- NbMnFeGe in F-43m: r²SCAN colour CIELAB (L*) 75, colour CIELAB (a*) 4, colour CIELAB (b*) -3, colour CIELAB (C*) 5
- SmMnB4 in Pbam: r²SCAN bulk modulus 179 GPa